First-principles data

formula; symmetry; method; remark; result
Th2S3-type titanium sesquioxide; -; RPBE//rev-vdW-DF2; not checked against measurements; "harmonic ΔG of formation from Ti(s) + O2(g) at 200 °C and 1 bar O2 -2.324 eV/atom; harmonic ΔG of formation from Ti(s) + O2(g) at 300 °C and 1 bar O2 -2.262 eV/atom; harmonic ΔG of formation from Ti(s) + O2(g) at 400 °C and 1 bar O2 -2.202 eV/atom"
molybdenum(VI) tetrachloride oxide (MoOCl4); P-1; rev-vdW-DF2; "not checked against measurements; has imaginary modes"; "harmonic ΔGf(200 °C) with respect to Mo(s), O2(g, 1 bar) and Cl2(g, 1 bar) -0.905 eV/atom; harmonic ΔGf(300 °C) with respect to Mo(s), O2(g, 1 bar) and Cl2(g, 1 bar) -0.842 eV/atom; harmonic ΔGf(400 °C) with respect to Mo(s), O2(g, 1 bar) and Cl2(g, 1 bar) -0.780 eV/atom"